Computed values

formula; space group; case; functional; result
hexagonal Ga5PdSc3; P-62m; -; r2SCAN; resistivity ρ at 300 K 29.2 μΩ-cm
tetragonal NiFe2W; I4/mmm; -; AM05; net magnetization 0.66 μB per atom
TaZn3; P-6m2; on the lattice of TaAu3; r2SCAN; "electronic density of states near the Fermi level (within about 0.2 eV) 0.513 states/eV per atom; mean Fermi speed 5.175 10⁵ m/s; isotropically averaged Drude plasma energy 5.002 eV; free-carrier plasma energy in the ab plane 5.622 eV; ħω_p,c 3.442 eV; ⟨ρλ⟩ (orientational average) 12.54 10⁻¹⁶ Ω m²"
1T-VS2; P-3m1; -; LDA (VWN); net magnetization 0.00 μB per atom
BaSiO3; R-3m; +2.4% biaxial strain in the (11-20) plane; PBEsol; computed E_gap 3.28 eV
monoclinic ordered YAgTe1.5Se0.5; Cm; -; r2SCAN; "directionally averaged hole effective mass (harmonic mean) 0.396 mₑ; highest zone-center phonon frequency of the computed cell 174.4 cm⁻¹; ΔH_mix relative to YAgSe2 (P-421m) and YAgTe2 (P-421m) 6.241 meV atom⁻¹"
tetragonal Al6AgLa; P4/mmm; -; r2SCAN; electronic density of states near the Fermi level (within about 0.2 eV) 0.259 states/eV per atom
tetragonal NiVSrAs2; I-4m2; -; N12; average volume per atom 18.4 Å³/atom
tetragonal GaIn2Zr; I4/mmm; at 1 GPa; r2SCAN-L; "electronic density of states near the Fermi level (within about 0.2 eV) 0.300 states/eV per atom; mean Fermi speed 7.334 10⁵ m/s"
hexagonal ordered Mg0.75Hg0.25O; P-6m2; -; PBEsol; formation enthalpy -1.97 eV/atom
rhombohedral AlBN2; R3m; -1.5% uniaxial strain along [0001]; r2SCAN; "unit-cell parameter a 2.854 Å; c 27.48 Å; ρ_calc 3.382 g/cm^3; mean nearest-neighbour distance 1.644 Å; shortest bond length from Al to its first coordination sphere 1.794 Å; maximum first-shell bond length around aluminum 1.852 Å"
trigonal ZrP2O6F2; P-3m1; -; LDA; formation enthalpy -2.96 eV/atom